Calculated properties

We ran transition-state theory on RPBE//r²SCAN+rVV10 on the etch step (*Si)SiF3 + HF(g) → *SiH + SiF4(g) (HF breaking the last Si-Si back bond; once the site has reacted with 2 F2) on F-covered Si(110) with one adatom bound to each topmost Si (simulation box with 1.25 nm² in-plane area) (remark: r2SCAN+rVV10 missed its lab check on barriers; a higher saddle may lie on the way; a lower path may exist) and found that its log10(r/s⁻¹) for barrier crossing per vacant site from the gas at 1 Torr and 25 °C is -32.1, its log10(r/s⁻¹) for barrier crossing per vacant site from the gas at 1 Torr and 250 °C is -17.3 and its log10(r/s⁻¹) for barrier crossing per vacant site from the gas at 1 Torr and 600 °C is -9.3. When the etch step F2(g) → F (on a further Si) + F (on its neighbour Si and a further Ge), with the surface's Si-Ge parted (the first reaction of F2 near the Si-Ge dimer bond of (*Ge)(*GeF)(*Si)SiF) on Si₀.₅Ge₀.₅(100)-(2×1) with one F per dimer atom (site with one Si atom initially bonded to one F (1.59 Å), one Si (2.36 Å) and two Ge (2.39, 2.47 Å), 1.22 nm² surface cell) is calculated with transition-state theory on RPBE//r²SCAN+rVV10 (remark: r2SCAN+rVV10 missed its lab check on barriers; another bond may react more easily; one random arrangement of the alloy), the log10(rate/s⁻¹) per free site, from the gas at 1 Torr and 25 °C is -3.8, the log10(rate/s⁻¹) per free site, from the gas at 1 Torr and 250 °C is -1.0 and the log10(rate/s⁻¹) per free site, from the gas at 1 Torr and 600 °C is 0.7. When the etch step (*O)3ZrF + HCl(g) → (*O)2ZrClF···*OH (HCl adding across the Zr-O back bond; Zr in place of the reacting Si atom) on hydroxylated (101) face of α-cristobalite (SiO₂) bearing 4.9 Q³ silanols per nm² (simulation box with 1.63 nm² in-plane area) is calculated with transition-state theory on HSE06-D3(BJ)//r²SCAN+rVV10 with a ωB97M-V cluster correction (remark: r2SCAN+rVV10 missed its lab check on barriers), the log10(r/s⁻¹) for barrier crossing per vacant site from the gas at 1 Torr and 25 °C is 4.4, the log10(r/s⁻¹) for barrier crossing per vacant site from the gas at 1 Torr and 250 °C is 3.6 and the log10(r/s⁻¹) for barrier crossing per vacant site from the gas at 1 Torr and 600 °C is 3.2. When the etch step (*N)2(*NH)SiF + H2O(g) → (*N)(*NH)SiF(OH) + *NH (H2O breaking the Si-N back bond (to *N)) on amorphous Si₃N₄ functionalized with NH₂ (4.3/nm²) and NH (4.3/nm²) (Si site with initial bond lengths Si-F 1.61 Å and Si-N 1.70, 1.78, 1.82 Å, breaking the 1.82 Å bond, 1.16 nm² cell) is calculated with transition-state theory on HSE06-D3(BJ)//r²SCAN+rVV10 (remark: r2SCAN+rVV10 missed its lab check on barriers; its edge-sharing tetrahedra may be unusually reactive; one patch of a glass that a learned potential made; one site of one small amorphous model; the surface is metastable, as it has a lower form), the log10(r/s⁻¹) for barrier crossing per vacant site from the gas at 1 Torr and 250 °C is -6.3, the log10(r/s⁻¹) for barrier crossing per vacant site from the gas at 1 Torr and 600 °C is -3.2, the log10 of the forward rate constant (s⁻¹) at 25 °C, starting from the adsorbed reactant is -12.9, the log10 of the forward rate constant (s⁻¹) at 250 °C, starting from the adsorbed reactant is -2.5 and the log10 of the forward rate constant (s⁻¹) at 600 °C, starting from the adsorbed reactant is 3.0. When the reaction SiH2Cl2(g) → SiHCl2* + H* (dissociative adsorption; SiHCl2 goes to the C atom and H to the Si atom) at the two atoms of one dimer (bare Si and bare C) on clean Si(001)-2×1 (2.36 nm² cell) is calculated with transition-state theory on HSE06-D3(BJ)//r²SCAN+rVV10 (remark: r2SCAN+rVV10 missed its lab check on barriers), the log10(rate/s⁻¹) per free site from the gas at 1 Torr, 400 °C is 4.4, the log10(rate/s⁻¹) per free site from the gas at 1 Torr, 600 °C is 3.8, the log10(rate/s⁻¹) per free site from the gas at 1 Torr, 800 °C is 3.4, the log10(rate/s⁻¹) per free site from the gas at 1 Torr, 1000 °C is 3.1, the base-10 logarithm of the rate constant (s⁻¹) at 400 °C, with the adsorbed state as the initial state is 10.3 and the base-10 logarithm of the rate constant (s⁻¹) at 600 °C, with the adsorbed state as the initial state is 10.6. When the etch step (*Ge)3GeBr + HBr(g) → (*Ge)2GeBr2 + *GeH (HBr breaking the Ge-Ge back bond) on Br-covered Ge(111) with one adatom bound to each topmost Ge (simulation box with 1.25 nm² in-plane area) is calculated with transition-state theory on RPBE//r²SCAN+rVV10 (remark: r2SCAN+rVV10 missed its lab check on barriers), the log10(r/s⁻¹) for barrier crossing per vacant site from the gas at 1 Torr and 25 °C is -65.5, the log10(r/s⁻¹) for barrier crossing per vacant site from the gas at 1 Torr and 250 °C is -36.3 and the log10(r/s⁻¹) for barrier crossing per vacant site from the gas at 1 Torr and 600 °C is -20.6.